First-principles data

r2SCAN+rVV10 predicts that hexagonal SrGa₃Te₄ (P6̄m2, No. 187) has a volume of 34.1 Å³/atom.